DFT results

Ca-In compound CaIn2 in No. 194, under biaxial strain of +2.4% in the (0001) plane / MACE-MPA-0 (machine-learned potential) / volume per atom 28.1 Å³/atom